DFT results

| Formula | Space group | Theory | Result |
|---|---|---|---|
| Heusler ScPd₂Al | Fm3̄m | phonons alone in PBEsol, at 300 K | electron λ_mfp(300 K) 5.3 nm |
| zirconium aluminum carbide (Zr₃Al₃C) | Fd3̄m | phonons alone in PBEsol, at 300 K | electron λ_mfp(300 K) 1.8 nm |
| MgRh₆GeAs₃ | P6̄m2 | phonons alone in r²SCAN, at 300 K | electron λ_mfp(300 K) 3.5 nm; electron-phonon resistivity ρe-ph at T = 300 K 64.98 micro-ohm cm |
| LaNi2GeAs | P4/nmm | phonons alone in PBEsol, at 300 K | electron λ_mfp(300 K) 7.0 nm |
| strontium rhodium silicide (SrRh₄Si₃) | P2₁/m | phonons alone in r²SCAN, at 300 K | electron λ_mfp(300 K) 8.0 nm |
| Sc3PbC | Pm-3m | the Boltzmann equation for a metal (on r²SCAN's electron-phonon coupling, with PBEsol's spin-orbit correction) | electron λ_mfp(300 K) 7.8 nm; electron-phonon resistivity ρe-ph at T = 300 K 26.37 micro-ohm cm; line resistivity at 8 nm linewidth and 300 K (square cross-section, r2SCAN with any spin-orbit coupling correction) 57.3 micro-ohm cm; electron Drude lifetime τD at T = 300 K from r2SCAN, with spin–orbit correction if any 21.8 fs; maximum-to-minimum directional resistivity ratio from r2SCAN with any spin-orbit coupling correction 1.00; r2SCAN electron-phonon resistivity at 300 K in the lowest-resistivity direction, including any SOC correction 26.37 micro-ohm cm |
| alpha-ThSi2-type LaGe₂ | - | phonons alone in PBEsol, at 300 K | electron λ_mfp(300 K) 5.0 nm |
| lithium palladium hydride (Li₂PdH₂) | I4/mmm | phonons alone in PBEsol, at 300 K | electron λ_mfp(300 K) 34.2 nm |
| barium copper germanide (BaCu₂Ge) | Pmmn | phonons alone in PBEsol, at 300 K | electron λ_mfp(300 K) 10.2 nm |
| Zr₂PS₂ | R3̄m | phonons alone in PBEsol, at 300 K | electron λ_mfp(300 K) 3.4 nm |
| BaGa | R-3m | phonons alone in PBEsol, at 300 K | electron λ_mfp(300 K) 8.6 nm |
| ScTi2N2 | Immm | phonons alone in PBEsol, at 300 K | electron λ_mfp(300 K) 6.5 nm |